Calculated properties

| crystal | case | functional | remark | core-level B 1s binding energy (from the vacuum level of the adsorbate-free surface, calibrated to one measured line) [eV] |
|---|---|---|---|---|
| fluorinated monoclinic HfO2(001), with 7.6 bridging F per nm² | B atom (bonded to 3 Cl, and to O of the surface) of intact adsorbed BCl3, coverage 0.95 per nm² | PBEsol ΔSCF on r2SCAN+rVV10 geometries | its lab check passed, but had no case like this; one of several forms of this termination; the surface is metastable, as it has a lower form; partly dissociated, with a bond stretched by over 18% | 198.19 |
| clean m-ZrO2(-111) | B atom (bonded to 3 F, and to O of the surface) of intact adsorbed BF3, coverage 0.75 per nm² | HSE06 ΔSCF on r2SCAN+rVV10 geometries | its lab check passed, but had no case like this | 198.91 |